According to DFT (PBE), Sr2SiCO6 (R32) (+3% biaxial strain in the (0001) plane) has a minimum optical phonon frequency ω_min at the Γ point (imaginary modes negative) of 92.24 cm⁻¹.